First-principles data

| Crystal | Space group | Case | Functional | Remark | Density of states within about 0.4 eV of the Fermi level [states/eV per atom] |
|---|---|---|---|---|---|
| Ti5Si | Cmmm | Mn substituting for Ti (site 1 of 3), 1 in 30 | DFT-PBEsol | - | 1.283 |
| Ag12InSn3 intermetallic | P4/mmm | neutral Sn vacancy (site 1 of 2), 32-atom cell | vdW-DF | doubtful | 0.325 |
| Au2Cu intermetallic | I4/mmm | Cd dopant on an Au site, 1 in 18 | vdW-DF3-opt1 | - | 0.281 |
| Ag3Sn intermetallic | P63/mmc | neutral N at an interstitial site, 24-atom cell | DFT-HSE06 | - | 0.243 |